IrO2 (P42/mnm), dissolved Pd, rich limits set by the pure elements or spontaneous vacancies, ignoring other compounds by r²SCAN (remark: this method missed its lab check; this route is in doubt) => activation energy for Ir-vacancy-mediated diffusion at equilibrium under Ir-rich conditions, referenced to the most stable site 8.38 eV, equilibrium Ea for Ir-vacancy-assisted diffusion from the ground-state site, O-rich 5.53 eV